First-principles data

When thermal ALD of Mo on Mo(111) from MoCl4, then H2O (doses: 10 Pa for 2 s then 100 Pa for 10 s, with 5 s purges) is calculated with a mean-field microkinetic model on r2SCAN+rVV10//rev-vdW-DF2 (worse than guessing on published processes) (remark: this model missed its lab check; saturation is unsure, as dense layers rebuild the surface; no growth of Mo, with solid MoCl2 favoured; that may be false, as this functional puts deposition too far uphill), the net Mo growth per cycle (100 °C) is 0.00 atoms/nm².